First-principles data

Task: estimate the DFT (PBEsol) result for a Rh monomer on Hf(0001).
Answer: shortest distance to an Hf atom at the transition state of the lowest-barrier hop 2.49 angstrom, saddle-point height over the outermost atom of the clean surface, lowest-energy hopping path 1.78 angstrom and magnitude of the adatom's Hirshfeld magnetic moment (spin only) at the easiest hop's transition state 0.00 μ_B